Simulation summary

Formula & Case & Functional & Remark & d_min(C–Mo), adsorbate C to surface Mo [Å] & Longest C-C bond length in the adsorbate [Å] \\
\hline
C₆H₆* on O-precovered Mo(110), 8.0 O nm⁻² & simulation cell of 1.12 nm² in the surface plane & rev-vdW-DF2 & the layer rearranges into a higher form than its reference, and a lower one may exist & 2.23 & 1.47 \\